Simulation summary

* Pb2S2SeSn (Pm), neutral lead vacancy defect (site 3 of 4), relative to the pure elements, supercell of 24 atoms: PBEsol E_form 1.68 eV